rev-vdW-DF2//r2SCAN+rVV10 run on (111)-oriented gold with a clean surface, 0.87 nm² cell finished: work function = 5.44 eV
r2SCAN+rVV10 run on free-standing InSe monolayer with Pt at the Se site (remark: a lower bound, as the guest's own compounds aren't counted; not checked against measurements) finished: neutral dopant formation energy in In-rich conditions with fcc Pt as the dopant reference = 1.24 eV, neutral dopant formation energy in Se-rich conditions with fcc Pt as the dopant reference = 2.44 eV
r2SCAN+rVV10 run on initially bare tetragonal SrTiO3(001), SrO-ended, after replacing 2.5 O per nm² by 2 Cl each, 1.21 nm² cell (remark: a rebuilt layer, which a real surface needn't reach) finished: number of broken back bonds per cell = 7
r2SCAN run on N vacancy plus H close to the interface between SiO2 and the (1-100) face of GaN, 0.5 Å into the GaN from interface 1 (remark: one site in one model; its depth differs with its charge; this method missed its lab check) finished: Si-H bond length, charge state +2 = 1.440 Å, Si-H stretch harmonic vibrational frequency in the +2 charge state = 2517 cm^-1, anharmonic ν̃(Si–H) stretch, charge state +2 = 2478 cm^-1, harmonic Si–²H stretching frequency, charge state +2 = 1811 cm^-1, anharmonic Si-D LVM wavenumber, q = +2 = 1790 cm^-1
r2SCAN+rVV10 run on (101)-oriented alpha-cristobalite SiO2 with 4.9 Q3 Si-OH surface sites per nm², band of the antisymmetric In-C stretch of CH3 bonded to In (mixed with the bend of OH bonded to In and Si; one mode per cell) at the reacting site after the step O-SiMe3* + InMe3 → O-InMe2* + SiMe4 (earlier: SiMe3(NMe2) binds at O-H and loses NMe2 as HNMe2), 1.6 nm² cell (remark: not checked against measurements; the product may have lower forms; less sure, as it couples to atoms that were held) finished: infrared intensity I⊥ (per cell, field perpendicular to the surface plane) = 2.1 km/mol
r2SCAN+rVV10 run on Ti-doped rocksalt ZnO with Ti on 4.17% of cation sites and charge-compensating cation vacancies on 4.17%, stress-free, one quasi-random Zn44Ti2O48 cell finished: effective CN of Ti = 5.0, average bond distance of Ti to its bonded neighbors = 1.942 Å, effective CN of Zn = 5.9, average bond distance of Zn to its bonded neighbors = 2.121 Å, effective CN of O = 5.6, average bond distance of O to its bonded neighbors = 2.110 Å
PBEsol ΔSCF on r2SCAN+rVV10 geometries run on (2×2)-O_fcc/Ir(111) at θ_O = 0.25, C atom (in C7H9Ru; bonded to H, 2 C and Ru; one of 4 alike) of the adsorbed product of the step Ru(EtCp)2 → Ru(EtCp)* + EtCp*, coverage 0.98 per nm² (remark: not checked against measurements; the product may have lower forms) finished: core-level C 1s binding-energy shift (relative to C bonded to H, 2 C and Ru in gaseous Ru(EtCp)2, the lower in binding energy of 2 such, after adding the adsorbate-free surface's work function) = 0.26 eV
PBEsol run on ZnO in the flat-layer P6_3/mmc-type hexagonal structure (planarity imposed), with Na on 8.33% and In on 8.33% of cation sites, stress-free, one quasi-random Zn40Na4In4O48 cell (remark: not checked against measurements) finished: energy difference from the wurtzite phase, E − E_wurtzite = 76.3 meV per formula unit
r2SCAN+rVV10 on rev-vdW-DF2 geometries run on bare rutile GeO2(110), ordered monolayer of C6H6O (R-OH → RO* + H*, R = phenyl, H* on a surface anion), 3.74 molecules per nm², 2 per cell (remark: not checked against measurements; sensitive to the slab's thickness) finished: per-molecule reaction energy ΔEr (from the uncoated surface and gaseous reactant, ΔEr < 0 favorable) = -1.70 eV
rev-vdW-DF2 run on AlCl adlayer on the Al/Cu-terminated (001) surface of η2-CuAl (axis setting b < c < a), 1.23 nm² cell (remark: at best metastable in rev-vdW-DF2) finished: work function Φ at 9.7 nm⁻² = 5.06 eV, mean net charge per adsorbate from Bader analysis, coverage 9.7 per nm² = 0.26 e
PBEsol ΔSCF on r2SCAN geometries run on h-BN (P63/mmc), Al on B's site next to Si on B's site, at the measured lattice, charge -1, atom: N with 1 B at 1.40 Å, 1 Si at 1.72 Å and 1 Al at 1.74 Å, 1.7 Å from the defect (remark: such values missed their lab check) finished: N 1s XPS chemical shift relative to the defect-free host = -2.54 eV
r2SCAN run on amorphous oxide with a metal composition of In:Ga:Zn = 3:2:1, 15 O atoms (those within 4 Å of the defect) at an O vacancy holding two H (charge 0; as two H on metals; the missing O was bonded to 2 In and 2 Ga; nearest metals Ga at 1.6 Å, Ga at 1.9 Å, In at 2.9 Å, In at 3.4 Å and In at 3.5 Å) (remark: not checked against measurements; a learned potential made the glass; includes a lasting rearrangement of the glass) finished: average initial-state O 1s BE shift vs. the same atoms in the defect-free cell = 0.36 eV
optB88-vdW on rev-vdW-DF2 geometries run on bare CoSi2(111), ending in a Si-Co-Si trilayer, ordered monolayer of the thiol C10H5F17S (R-SH → RS* + ½ H2, R = 1H,1H,2H,2H-perfluorodecyl) (remark: not checked against measurements; a small difference, which magnifies errors) finished: differential reaction energy per molecule from 2.34 to 2.73 molecules/nm² (negative = favorable) = -2.6 eV, differential reaction energy per molecule from 2.73 to 3.28 molecules/nm² (negative = favorable) = -2.1 eV
HSE06 run on •As≡Ga2Al dangling bond with an added F, near the Al2O3/GaAs(001) interface with As termination, 1.0 Å into the GaAs from interface 2, the lower As-terminated (001) face of GaAs against Al2O3 (remark: one site in one model; a lower structure may be missing; the passivant doesn't stay bonded at the defect; includes a wider rearrangement of the stack; the defect moves or rebonds away from this site; this method missed its lab check) finished: -1/-2 CTL relative to the GaAs VBM = 0.81 eV
HSE06 run on near-interface H interstitial at HfO2 on GaAs(110), 5.4 Å into the amorphous HfO2 from interface 1, the upper (110) face of GaAs against HfO2, bonded to 1 O at charge +1, bonded to 2 Hf at charge -1, Fermi level at the VBM of GaAs, against H2 molecules (remark: one site in one model; not checked against measurements) finished: formation energy of the defect with charge q = +1 = 0.45 eV, formation energy of the defect with charge q = -1 = 0.72 eV
r2SCAN+rVV10//rev-vdW-DF2 run on reaction CH2C(C)CH* → CH2CC* + CH* on Al/Cu-terminated θ-CuAl2(101) (remark: the same calculation in rev-vdW-DF2 missed its lab check) finished: ETS − EIS, with the adsorbed reactant as initial state = 1.44 eV